Q: What does LAK + Landauer transport give for the interface between two C11b MoSi2(110) slabs with an interlayer of 2.8 N atoms per nm² (bottom-to-top order, close-packed directions parallel) (remark: the same calculation in r2SCAN missed its lab check on sharp joins of pure metals; an idealized interface; sensitive to the cell, as the crystal has few channels)?
A: The areal resistance is 3.37 fΩ m², the average probability of electron reflection is 26.0 % and the specific Landauer conductance (per unit area) is 0.07711 ×10¹⁵ S/m².

Q: What does PBE0-D3(BJ) give for the gas-phase reaction Ga(NH2)2(NMe2) → Ga(NH2)(NMe2) + NH2 (remark: not checked against measurements)?
A: The bond dissociation enthalpy at 298 K is 360.3 kJ mol⁻¹ and the reaction entropy at 298 K and 1 bar is 164 J/(mol K).

Task: estimate the r2SCAN+rVV10 result for the band of the scissor of NH2 bonded to Al and Hf (one mode per cell) at the reacting site after the step N-H* + Hf(NMe2)4 → N-Hf(NMe2)3* + HNMe2 on AlN(10-10) with NH2 and H coadsorbed one per site on all first-layer Al and N atoms respectively (computational cell 0.9 nm² in area) (remark: noisy force constants; the product may have lower forms).
Answer: harmonic vibrational frequency 1576 cm⁻¹ and harmonic frequency of the deuterated isotopologue (D replacing H) 1155 cm⁻¹

Q: What does rev-vdW-DF2 give for H_ad–Zr_W complex, free-standing 2H-phase WS2 single layer (remark: the same atoms are lower as another defect; a lower bound, as the guest's own compounds aren't counted; not checked against measurements)?
A: The energy to form the neutral defect at the W-rich limit, taking Zr from its hcp phase and H from gaseous H2 is -0.07 eV and the energy to form the neutral defect at the S-rich limit, taking Zr from its hcp phase and H from gaseous H2 is -2.56 eV.

Task: estimate the r2SCAN ΔSCF on r2SCAN+rVV10 geometries result for a surface Si atom (bonded to 3 Si, and to O of the adsorbate; 0.4 Å below the adsorbate-free surface's top heavy atom) beside intact adsorbed HCOOH on unpassivated silicon (100) in the p(2×2) tilted-dimer structure (0.85 nm⁻² coverage) (remark: at best metastable, as a reacted form is lower).
Answer: silicon 2p3/2 ionisation energy referred to the adsorbate-free surface's vacuum level after calibration against a single measured line 104.85 eV, binding energy offset of the silicon 2p3/2 photoemission peak from the substrate's own peak 0.60 eV, Si 2p3/2 initial-state shift vs. the substrate line 0.35 eV and Si 2p3/2 XPS shift due to final-state effects, measured from the substrate's own peak 0.25 eV

Q: What does r2SCAN-D4/SMD//B3LYP-D4 with no outer waters give for the aqueous conversion of [Cu(C2F3O2)(H2O)3] (distorted tetrahedral, singlet, ligand bound by 1 carboxyl O) to [Cu(C2F3O2)(H2O)] (linear, singlet, ligand bound by 1 carboxyl O) (balanced by liquid water; ligand, in any protonation state: trifluoroacetate) (remark: not checked against measurements)?
A: The ΔG⦵ at 25 °C is -8.5 kJ mol⁻¹.

Task: estimate the hybrid DFT (HSE06) result for freestanding 1T-SnS2 monolayer with one S vacancy (remark: not checked against measurements).
Answer: charge-neutral formation energy, α-S reference 1.89 eV, energy of formation when neutral, tin-rich environment 1.21 eV and energy of formation when neutral, sulfur-rich environment 1.89 eV

Task: estimate the rev-vdW-DF2 result for splitting of CH2NH2* into CH2* + NH2* on the mixed cobalt/silicon-terminated CoSi(100) surface.
Answer: TS C···N distance (bond cleavage) 2.28 Å, magnitude of the TS imaginary frequency with the slab atoms held fixed 245 cm⁻¹, net QTAIM charge on the adsorbate in the transition state -0.72 e and ZPE(TS) − ZPE(reactant state) -0.16 eV

Q: What does PBEsol ΔSCF on r2SCAN+rVV10 geometries give for an S atom (bonded to H and C, and to Zr of the surface; donating an H bond to O) of intact adsorbed EtSH on hydroxylated (-111) face of monoclinic-phase ZrO2 bearing 4.5 bridging OH groups per square nanometer (0.75 nm⁻² coverage) (remark: not checked against measurements; at best metastable, as a reacted form is lower)?
A: The ΔBE(S 2p3/2) vs. S bonded to H and C in EtSH(g) is -1.07 eV.

Task: estimate the CCSD(T)//ωB97X-D3(BJ) result for the gas-phase reaction e + HN3 → NH⁺ + N2 + 2e (parent molecule: hydrazoic acid) (remark: a ground state's spin is unsure; spin-contaminated).
Answer: 0 K thermochemical threshold energy 14.03 eV

Q: What does harmonic transition-state theory on rev-vdW-DF2 give for the reaction Ir(Cp)* + O* → Ir(cyclo[CCHCHCHCH])* + OH* on Ir(211) (remark: this method missed its lab check on barriers)?
A: The log10 of the forward rate coefficient in s⁻¹ per surface site at 200 °C, for unit coverages of the reactants is 1.6, the log10 of the forward rate coefficient in s⁻¹ per surface site at 300 °C, for unit coverages of the reactants is 3.6, the log10 of the forward rate coefficient in s⁻¹ per surface site at 400 °C, for unit coverages of the reactants is 5.0 and the common logarithm of the rate constant of the back reaction in s⁻¹ per site, at 300 °C and unit coverages is 4.4.

Task: estimate the transition-state theory on rev-vdW-DF2//r2SCAN+rVV10 result for tricarbonyl(trimethylenemethane)ruthenium adsorbed on a full inhibitor layer of acetic acid (bound by AcOH + OH* → C2H3O2* + H2O; 3.4 per nm²), less one molecule per cell, on amorphous SiO2 with 4.1×10¹⁴ OH/cm² (1.45 nm² of surface per supercell) (remark: not checked against measurements; one patch of a glass that a learned potential made; the slab has a lower form; with estimated vibrations).
Answer: log10 k_des (k_des in s⁻¹) for desorption of the intact molecule at 150 °C 12.6

Q: What does HSE06 on r2SCAN geometries give for a Zn atom (neighbours O at 1.95, 1.99, 2.03 and 2.11 Å; nearest metal Zn at 2.89 Å; 2.04 Å from the defect) at an O vacancy (charge +2; the missing O was bonded to 1 In and 4 Zn; nearest metals Zn at 2.0 Å, Zn at 2.0 Å, In at 2.3 Å, Zn at 2.8 Å and Zn at 2.9 Å) in amorphous InZnO_x (In/Zn = 1/3) (remark: such values missed their lab check; a learned potential made the glass)?
A: The ⁶⁷Zn quadrupolar coupling constant C_Q is 25.9 MHz and the asymmetry η_Q of the quadrupole coupling tensor is 0.70.

Q: What does RPBE//r2SCAN+rVV10 give for the reaction Cl* + H* → HCl(g) (recombinative desorption) at neighbouring atoms of two dimers in one row (Si-Cl and Si-H) on H-covered silicon (001) surface with 2×1 periodicity, apart from the reaction site, containing one subsurface Sb atom just under the reaction site (slab model with a 2.36 nm² lateral cell) (remark: not checked against measurements)?
A: The energy change of reaction up to the adsorbed products is 1.84 eV.

Task: estimate the HSE06 ΔSCF on r2SCAN geometries result for an In atom (with a share of the trapped electrons; neighbours O at 2.15, 2.18, 2.19, 2.24 and 2.41 Å; nearest metal Ga at 2.73 Å; 1.94 Å from the defect) at an O vacancy (charge 0; the missing O was bonded to 1 In and 2 Ga; nearest metals Ga at 1.2 Å, In at 1.9 Å, Ga at 2.1 Å, Ga at 3.3 Å and Zn at 3.4 Å) in amorphous mixed oxide of indium, gallium and zinc in the atomic proportions 2:1:2 (remark: not checked against measurements; a learned potential made the glass; it may ionize in a larger cell).
Answer: In 3d core-level binding energy shift relative to the In average in the defect-free film -0.70 eV

Q: What does PBEsol (partly with r2SCAN force constants) + T-matrix and Boltzmann transport give for an Y dopant on a C site (Y_C) in 4H-CSi (4H, [Y_C(k)] = 1×10²⁰ cm⁻³, q = +3, Y atom relaxed off-site, akin to an interstitial–vacancy complex, electron–phonon scattering not included) (remark: the same calculation in r2SCAN missed its lab check on dopants that give free carriers; the defect's scattering is probably a little low; from a small supercell, whose images affect the defect strongly; sensitive to a small gap between the defect's levels)?
A: The mean phonon-defect scattering rate τ⁻¹ at 2 THz from the force-constant perturbation V_K alone is 0.70 ns⁻¹, the mean phonon-defect scattering rate τ⁻¹ at 3 THz from the force-constant perturbation V_K alone is 4.9 ns⁻¹, the mean phonon-defect scattering rate τ⁻¹ at 4 THz from the force-constant perturbation V_K alone is 71 ns⁻¹, the mean phonon-defect scattering rate τ⁻¹ at 6 THz from the force-constant perturbation V_K alone is 160 ns⁻¹, the mean phonon-defect scattering rate τ⁻¹ at 8 THz from the force-constant perturbation V_K alone is 230 ns⁻¹ and the mean phonon-defect scattering rate τ⁻¹ at 12 THz from the force-constant perturbation V_K alone is 240 ns⁻¹.